Task: estimate the PBEsol result for Ba2Sr3Ta4O15 in P3m1 (remark: doubtful: the cell and its end members may not have kept one structure).
Answer: mixing energy relative to Ba5Ta4O15 and Sr5Ta4O15 in the P-3m1 structure 2.208 meV/atom